Simulation summary

Calculations on YZrPt<sub>4</sub> intermetallic [F-43m, no. 216] (pressure: 10 GPa) with DFT-PBEsol yield a calculated band gap of 0.00 eV.
With DFT-r2SCAN, we obtain for cesium aluminum molybdenum oxide (CsAlMo<sub>2</sub>O<sub>8</sub>) [P-3m1, no. 164] a calculated band gap of 4.33 eV.
With DFT-HSE06, we obtain for rock-salt GaP [Fm-3m] a calculated band gap of 0.00 eV. Measurements on GaP (phase not stated) find a band gap of 2.34 eV (indirect, valence band top at zone centre to X).
With PBE+D4, we obtain for In3P2Sb [I-4m2] (at 1.5 GPa) a calculated band gap of 0.00 eV.
Calculations on SnGeC<sub>14</sub> [P-4m2, no. 115] (pressure: 4 GPa) with PBE0@PBE yield a calculated band gap of 3.40 eV.
With SCAN, we obtain for magnesium zinc oxide (Mg<sub>3</sub>ZnO<sub>4</sub>) [P-6m2, no. 187] a calculated band gap of 2.93 eV.
Calculations on H<sub>2</sub>YGaO<sub>4</sub> [Pm, no. 6] (-3% biaxial strain parallel to (001)) with DFT-PBEsol yield a calculated band gap of 3.20 eV.
With DFT-r2SCAN, we obtain for terbium cobalt silver boride (TbCoAgB<sub>2</sub>) [I-4m2, no. 119] a calculated band gap of 0.00 eV.